| Formula | System | Functional | Remark | Result |
|---|---|---|---|---|
| wurtzite ZnO with Mg on 33.3% of the cation sites | stress-free, one quasi-random Zn32Mg16O48 cell, single domain | DFT-PBEsol | the same calculation in r2SCAN+rVV10 missed its lab check | piezoelectric strain coefficient d33 14.6 pm/V; piezoelectric strain coefficient d31 -6.8 pm/V; piezoelectric strain coefficient d15 -11.6 pm/V; d33,f with in-plane substrate clamping, along c 7.26 pm/V |
| polar orthorhombic Hf₀.₅Zr₀.₅O₂ (space group Pca2_1) with 3.12% of the cations replaced by Y and 1.56% of the anions replaced by H | stress-free, one quasi-random Zr16Hf15YO63H cell, single domain, axis 1 the long one and 3 along the polarization as counted from fluorite | DFT (LDA) | not checked against measurements | piezoelectric strain coefficient d33 -3.0 pm/V; piezoelectric strain coefficient d31 -0.8 pm/V; piezoelectric strain coefficient d32 -2.4 pm/V; piezoelectric strain coefficient d15 -1.5 pm/V; piezoelectric strain coefficient d24 8.1 pm/V; d33,f with in-plane substrate clamping, along c -4.16 pm/V |
| wurtzite AlN with 50% Lu on the cation sublattice | stress-free, one quasi-random Al24Lu24N48 cell, single domain | DFT-HSE06 | the same calculation in r2SCAN+rVV10 missed its lab check | piezoelectric strain coefficient d33 39.5 pm/V; piezoelectric strain coefficient d31 -15.8 pm/V; piezoelectric strain coefficient d15 -1.8 pm/V; d33,f with in-plane substrate clamping, along c 16.45 pm/V |
| Al,Sc-codoped polar orthorhombic (Pca2_1) Hf₀.₅Zr₀.₅O₂ with Al on 6.25% and Sc on 6.25% of the cation sites and compensating vacancies on 3.12% of the O sites | stress-free, one quasi-random Hf14Zr14Al2Sc2O62 cell, single domain, axis 1 the long one and 3 along the polarization as counted from fluorite | r2SCAN+rVV10 | not checked against measurements; a more distorted form of the stress-free polar phase is lower; uncertain, as one strain is very soft | piezoelectric strain coefficient d33 -5.2 pm/V; piezoelectric strain coefficient d31 -5.6 pm/V; piezoelectric strain coefficient d32 -2.5 pm/V; piezoelectric strain coefficient d15 -10.2 pm/V; piezoelectric strain coefficient d24 16.3 pm/V |
| HfO₂:Ce (Pca2₁, Ce on 25% of cation sites) | stress-free, one quasi-random Hf24Ce8O64 cell, single domain, axis 1 the long one and 3 along the polarization as counted from fluorite | r2SCAN+rVV10 | not checked against measurements | piezoelectric strain coefficient d33 -2.9 pm/V; piezoelectric strain coefficient d31 -0.9 pm/V; piezoelectric strain coefficient d32 -1.6 pm/V; piezoelectric strain coefficient d15 -1.1 pm/V; piezoelectric strain coefficient d24 8.2 pm/V; d33,f with in-plane substrate clamping, along c -3.85 pm/V |
| wurtzite Al₀.₈₃Sc₀.₁₇N with 50% Ga on the cation sublattice | stress-free, one quasi-random Ga24Al16Sc8N48 cell, single domain | DFT-r2SCAN | the same calculation in r2SCAN+rVV10 missed its lab check | piezoelectric strain coefficient d33 6.4 pm/V; piezoelectric strain coefficient d31 -2.7 pm/V; piezoelectric strain coefficient d15 -3.1 pm/V; d33,f with in-plane substrate clamping, along c 4.38 pm/V |
| wurtzite ZnO with 25% Sr on the cation sublattice | stress-free, one quasi-random Zn36Sr12O48 cell, single domain | DFT-r2SCAN | the same calculation in r2SCAN+rVV10 missed its lab check; uncertain, as one strain is very soft | piezoelectric strain coefficient d33 23.8 pm/V; piezoelectric strain coefficient d31 -12.2 pm/V; piezoelectric strain coefficient d15 -21.6 pm/V |
| polar orthorhombic (Pca21) HfO2 with Y on 12.5% of the cation sites and compensating vacancies on 3.12% of the O sites, with the dopants clustered on neighbouring sites | stress-free, Hf28Y4O62 cell, single domain, axis 1 the long one and 3 along the polarization as counted from fluorite | DFT-HSE06 | not checked against measurements; functionals disagree widely | piezoelectric strain coefficient d33 2.0 pm/V; d33,f with in-plane substrate clamping, along c 1.14 pm/V |
| (Zn, Sn)-codoped w-GaN with Zn on 12.5% and Sn on 12.5% of cation sites | stress-free, one quasi-random Ga36Zn6Sn6N48 cell, single domain | DFT-HSE06 | the same calculation in r2SCAN+rVV10 missed its lab check | piezoelectric strain coefficient d33 3.5 pm/V; piezoelectric strain coefficient d31 -1.7 pm/V; piezoelectric strain coefficient d15 -3.5 pm/V; d33,f with in-plane substrate clamping, along c 2.52 pm/V |
| ZrO₂ (polar orthorhombic Pca2₁) doped with Zn on 3.12% of the cation sublattice and charge-balanced by vacancies on 1.56% of O sites | stress-free, one quasi-random Zr31ZnO63 cell, single domain, axis 1 the long one and 3 along the polarization as counted from fluorite | DFT (LDA) | not checked against measurements | piezoelectric strain coefficient d33 -3.1 pm/V; piezoelectric strain coefficient d31 -0.7 pm/V; piezoelectric strain coefficient d32 -3.4 pm/V; piezoelectric strain coefficient d15 -1.8 pm/V; piezoelectric strain coefficient d24 9.4 pm/V; d33,f with in-plane substrate clamping, along c -4.52 pm/V |
| (Sr, Si)-codoped w-AlN with Sr on 8.33% and Si on 8.33% of cation sites | stress-free, one quasi-random Al40Sr4Si4N48 cell, single domain | DFT-r2SCAN | the same calculation in r2SCAN+rVV10 missed its lab check | piezoelectric strain coefficient d33 4.9 pm/V; piezoelectric strain coefficient d31 -2.1 pm/V; piezoelectric strain coefficient d15 -3.8 pm/V; d33,f with in-plane substrate clamping, along c 3.60 pm/V |
| wurtzite Al0.75Sc0.25N with Be on 6.25% of the cation sites and compensating vacancies on 2.08% of the N sites | stress-free, one quasi-random Al33Sc12Be3N47 cell, single domain | DFT-r2SCAN | the same calculation in r2SCAN+rVV10 missed its lab check | piezoelectric strain coefficient d33 13.0 pm/V; piezoelectric strain coefficient d31 -4.9 pm/V; piezoelectric strain coefficient d15 -2.4 pm/V; d33,f with in-plane substrate clamping, along c 8.29 pm/V |
| (Ca, Ge)-codoped w-GaN with Ca on 8.33% and Ge on 8.33% of cation sites | stress-free, one quasi-random Ga40Ca4Ge4N48 cell, single domain | DFT-PBEsol | the same calculation in r2SCAN+rVV10 missed its lab check | piezoelectric strain coefficient d33 3.6 pm/V; piezoelectric strain coefficient d31 -1.8 pm/V; piezoelectric strain coefficient d15 -4.2 pm/V; d33,f with in-plane substrate clamping, along c 2.47 pm/V |
| HfO₂ (polar orthorhombic Pca2₁) doped with Y on 12.5% of the cation sublattice and charge-balanced by vacancies on 3.12% of O sites | stress-free, one quasi-random Hf28Y4O62 cell, single domain, axis 1 the long one and 3 along the polarization as counted from fluorite | DFT-HSE06 | not checked against measurements | piezoelectric strain coefficient d33 -0.6 pm/V; piezoelectric strain coefficient d31 0.3 pm/V; piezoelectric strain coefficient d32 -2.4 pm/V; piezoelectric strain coefficient d15 2.0 pm/V; piezoelectric strain coefficient d24 7.3 pm/V; d33,f with in-plane substrate clamping, along c -1.30 pm/V |
| (Mg, Ti)-codoped w-AlN with Mg on 25% and Ti on 25% of cation sites | stress-free, one quasi-random Al24Mg12Ti12N48 cell, single domain | DFT-HSE06 | the same calculation in r2SCAN+rVV10 missed its lab check | piezoelectric strain coefficient d33 16.0 pm/V; piezoelectric strain coefficient d31 -5.7 pm/V; piezoelectric strain coefficient d15 -1.8 pm/V; d33,f with in-plane substrate clamping, along c 9.40 pm/V |
| (Zn, Ge)-codoped w-AlN with Zn on 16.7% and Ge on 16.7% of cation sites | stress-free, one quasi-random Al32Zn8Ge8N48 cell, single domain | DFT-PBEsol | the same calculation in r2SCAN+rVV10 missed its lab check | piezoelectric strain coefficient d33 4.4 pm/V; piezoelectric strain coefficient d31 -2.1 pm/V; piezoelectric strain coefficient d15 -3.6 pm/V; d33,f with in-plane substrate clamping, along c 3.26 pm/V |